Formula, Space group, System, Functional, Result
Nb-Ru-Al compound NbRu₂Al, No. 225, "Pb replacing Nb (Pb_Nb), 1-in-8 replacement", r2SCAN, unit cell dimension a 6.172 Å; average distance from the impurity site to the 8 nearest atoms 2.715 Å; change in cell volume per atom 0.890 %
Y-Au-Ga compound Y₃Au₇Ga₄, No. 2, "Hg replacing Ga (Hg_Ga) (5-fold site), 1-in-8 replacement", r2SCAN, unit cell dimension a 4.338 Å; unit cell dimension b 8.488 Å; unit cell dimension c 8.541 Å; average distance from the impurity site to the 5 nearest atoms 2.794 Å; change in cell volume per atom 1.532 %
ScCoC₂ (scandium cobalt carbide), -, "thin (100)-oriented layer, thickness ≈ 12 Å", PBEsol, unit cell dimension a 3.326 Å; unit cell dimension b 7.104 Å; mean nearest-neighbour distance 1.737 Å; geometric thickness (center to center of the outermost atoms) 10.03 Å
ScZr₄TiSi₄ (scandium zirconium titanium silicide), No. 83, -, r2SCAN, unit cell dimension a 6.975 Å; unit cell dimension c 3.751 Å